| formula | space group | case | functional | E<sub>vac</sub> − E<sub>F</sub> [eV] |
|---|---|---|---|---|
| BiNiSe | P213 | (110) surface, ending in Bi over Bi | DFT-r2SCAN | 4.12 |
| full-Heusler Rh<sub>2</sub>MnGe | - | (111) face, Mn-terminated, with Rh beneath | DFT-r2SCAN | 3.79 |
| Sc<sub>3</sub>Se<sub>4</sub> | C2/m, #12 | (001) face, Se-terminated, with Sc beneath | DFT-r2SCAN | 4.15 |
| La<sub>3</sub>Sn | Pm-3m, #221 | (111) face, La<sub>3</sub>Sn-terminated, with La<sub>3</sub>Sn beneath | DFT-r2SCAN | 3.11 |
| Ti3Ga2Al | Cmmm | (010) surface, ending in TiGa over TiAl | DFT-r2SCAN | 4.00 |
| LaRh<sub>3</sub>Ga<sub>2</sub> | P6/mmm, #191 | (0001) face, terminated by 3 Rh, with LaGa<sub>2</sub> beneath | DFT-r2SCAN | 4.76 |
| ScCo<sub>3</sub>B<sub>2</sub> | P6/mmm, #191 | (10-10) face, ScCo-terminated, with B beneath | DFT-r2SCAN | 4.40 |
| Ru2FeAl | Fm-3m | (100) surface, ending in FeAl over 2 Ru | DFT-r2SCAN | 3.33 |
| MoZn<sub>7</sub> | Fm-3m, #225 | (111) face, MoZn<sub>3</sub>-terminated, with 4 Zn beneath | DFT-r2SCAN | 4.52 |
| ScPd2Zn2 | C2/m | (100) surface, ending in half a plane of Sc over Pd | DFT-r2SCAN | 3.27 |
| UIrGa5 | P4/mmm | (001) surface, ending in half a plane of Ir over 2 Ga | DFT-r2SCAN | 4.49 |
| Y<sub>2</sub>Mg | Cmcm, #63 | (010) face, Mg-terminated, with Y beneath | DFT-r2SCAN | 3.54 |